First-principles data

compound & case & theory & electronic DOS in a window of about ±0.2 eV centered on the Fermi energy [states/eV per atom] \\
\hline
Th2Cu & thin (101)-oriented layer, ~9 Å thick, outermost Cu replaced by Zn & GGA-PBEsol & 1.349 \\